Calculated properties

[r2SCAN molecular dynamics] bare (0001) surface of β-Si₃N₄ in a reconstructed form, one impact of a neutral 50 eV Ar atom, projectile launched perpendicular to the surface, aimed to miss nitrogen 0.8 Å deep by 1.78 Å and silicon 1.9 Å deep by 0.46 Å, 0 K substrate, depths taken from the highest host atom, negative above it (remark: one trajectory, not a mean): potential energy gain after 0.8 fs = -0.03 eV, potential energy gain after 5 fs = 0.11 eV, potential energy gain after 9.2 fs = 1.05 eV, potential energy gain after 13.5 fs = 4.52 eV, potential energy gain after 18.1 fs = 15.93 eV, potential energy gain after 20.3 fs = 24.30 eV
[r2SCAN molecular dynamics] Cl/Si(100) at a coverage of 10.2 atoms/nm² (starting from the clean p(2×2) buckled-dimer surface), one impact of a neutral 15 eV Ar atom, perpendicular incidence, path 1.55 Å from one Cl lying 0.7 Å below the top and 1.81 Å from a second Cl lying 1.9 Å below the top, slab temperature 0 K, depths referenced to the highest host atom, positive downward (remark: the total energy wasn't well conserved; one trajectory, not a mean): potential energy gain after 597.7 fs = 4.78 eV, potential energy gain after 639.7 fs = 4.40 eV